Computed values

## rhombohedral VZr3S8 (R-3m)
r²SCAN+rVV10 results
density of states within about 0.4 eV of the Fermi level: 0.277 states/eV per atom
spin polarisation near the Fermi level: 80.97 %
largest spin moment on one atom: 1.152 μB

## cubic Y3GeC (Pm-3m)
DFT-HSE06 results
density of states within about 0.4 eV of the Fermi level: 0.369 states/eV per atom

## monoclinic InMg7 (C2/m), neutral interstitial N atom, 32-atom cell
DFT (LDA) results
density of states within about 0.4 eV of the Fermi level: 0.408 states/eV per atom

## rhombohedral Ti5Zr2HfN8 (R3m), C dopant on a N site (site 3 of 8), 4.17% C
HISS results
remark: doubtful: the cells may differ in a second way, such as a distortion that only some of them made, so their differences needn't come from the stated change
density of states within about 0.4 eV of the Fermi level: 0.224 states/eV per atom

## MgPd2Au5 (Pbam), neutral Au-on-Pd antisite, 32-atom cell
DFT-PBEsol results
density of states within about 0.4 eV of the Fermi level: 0.275 states/eV per atom

## L12 Cu3Pd, Nb dopant on a Pd site, 1 in 8
DFT (LDA) results
density of states within about 0.4 eV of the Fermi level: 0.451 states/eV per atom

## tetragonal Al4Cr2Zr (I4/mmm), neutral Al on the Cr site, 28-atom cell
DFT-HSE06 results
density of states within about 0.4 eV of the Fermi level: 0.451 states/eV per atom

## orthorhombic AuZn3Pt8Ni8Sc4 (Fmm2)
DFT-HSE06 results
density of states within about 0.4 eV of the Fermi level: 0.396 states/eV per atom

## Ta3Nb4N7 (I4/mmm), B substituting for N (site 4 of 4), 14.3% B
DFT-r2SCAN results
density of states within about 0.4 eV of the Fermi level: 0.380 states/eV per atom

## cubic AgCo4Ta (F-43m)
DFT-PBEsol results
density of states within about 0.4 eV of the Fermi level: 1.291 states/eV per atom
spin polarisation near the Fermi level: -46.50 %
largest spin moment on one atom: 0.837 μB

## trigonal AlWC2 (P3m1), Si dopant on a C site (next to 1 Al and 3 W), 1 in 18
BLYP results
density of states within about 0.4 eV of the Fermi level: 0.337 states/eV per atom

## Pd11In5 (P2/m), neutral Pd vacancy (site 6 of 7), 32-atom cell
DFT-PBEsol results
density of states within about 0.4 eV of the Fermi level: 0.372 states/eV per atom

## tetragonal Al2Pd9Nb (P4/mmm)
GAM results
density of states within about 0.4 eV of the Fermi level: 0.449 states/eV per atom

## orthorhombic PtTa (Pmma)
rVV10 results
density of states within about 0.4 eV of the Fermi level: 0.757 states/eV per atom

## hexagonal VTi2C (P63/mmc)
DFT-r2SCAN results
remark: doubtful: the cell's symmetry or starting geometry may have kept it from a lower structure
density of states within about 0.4 eV of the Fermi level: 0.950 states/eV per atom

## AlNb4C3 MAX phase, Mo dopant on a Nb site (3-fold site), 12.5% Mo
SOGGA results
density of states within about 0.4 eV of the Fermi level: 0.362 states/eV per atom

## hexagonal Ni3ZrGe2 (P63/mmc), neutral Zr on the Ni site (7-fold site), 36-atom cell
DFT-PBEsol results
density of states within about 0.4 eV of the Fermi level: 0.578 states/eV per atom

## Ti9FeAu17 (I4mm)
OFR2 results
density of states within about 0.4 eV of the Fermi level: 0.543 states/eV per atom

## monoclinic Nb3Ta3Hf2C8 (C2/m), Zr dopant on a Hf site, 1 in 4
DFT-PBEsol results
density of states within about 0.4 eV of the Fermi level: 0.312 states/eV per atom

## monoclinic In3NPSb (Cm), neutral In vacancy (site 5 of 6), 36-atom cell
DFT-r2SCAN results
density of states within about 0.4 eV of the Fermi level: 0.131 states/eV per atom

## Ni5Al3 (Cmmm), Zn substituting for Ni (next to 4 Al and 8 Ni), 1 in 20
optB86b-vdW results
density of states within about 0.4 eV of the Fermi level: 0.479 states/eV per atom

## LaIrSbO6 (P312), neutral O interstitial, 27-atom cell
DFT-r2SCAN results
density of states within about 0.4 eV of the Fermi level: 0.179 states/eV per atom
spin polarisation near the Fermi level: -69.01 %
net spin moment of the cell: 3 μB
largest spin moment on one atom: 0.540 μB

## tetragonal Rh2MnMg (P4/mmm), Cr dopant on a Mn site, 1 in 8
optB88-vdW results
density of states within about 0.4 eV of the Fermi level: 0.701 states/eV per atom
spin polarisation near the Fermi level: -5.10 %
net spin moment of the cell: 0.814 μB
largest spin moment on one atom: 3.431 μB

## trigonal BaSi2 (P-3m1), Ca substituting for Ba, 16.7% Ca
DFT (LDA) results
density of states within about 0.4 eV of the Fermi level: 0.319 states/eV per atom

## tetragonal RhCaSiN (P4/nmm), neutral N on the Si site, 32-atom cell
LAK results
density of states within about 0.4 eV of the Fermi level: 0.155 states/eV per atom

## tetragonal AuPd9Mg2 (P4/mmm), Ga dopant on an Au site, 1 in 4
HISS results
density of states within about 0.4 eV of the Fermi level: 0.525 states/eV per atom

## monoclinic In4Al2N4SbP (Cm)
rSCAN results
density of states within about 0.4 eV of the Fermi level: 0.046 states/eV per atom

## trigonal Al2Ta5TiC4 (P-3m1), vanadium dopant on a Ta site (site 2 of 3), 1 in 20
DFT-HSE06 results
density of states within about 0.4 eV of the Fermi level: 0.205 states/eV per atom

## trigonal SnHf2Se4Te2 (P3m1), Ta dopant on a Hf site (next to 6 Se), 1 in 8
rVV10 results
density of states within about 0.4 eV of the Fermi level: 0.362 states/eV per atom

## tetragonal AlZn2Ag9 (P4/mmm), neutral Ag vacancy (site 1 of 4), 24-atom cell
r²SCAN+D3(BJ)-ATM results
remark: doubtful
density of states within about 0.4 eV of the Fermi level: 0.261 states/eV per atom

## triclinic ZrHf5B3N2 (P1)
DFT-r2SCAN results
density of states within about 0.4 eV of the Fermi level: 0.330 states/eV per atom
energy of mixing from Zr6B3N2 and Hf6B3N2 in the C2/m structure: 0.777 meV/atom

## Hf2CSn (R-3m), Zr substituting for Hf, 1 in 14
r²SCAN+D3(BJ)-ATM results
density of states within about 0.4 eV of the Fermi level: 0.428 states/eV per atom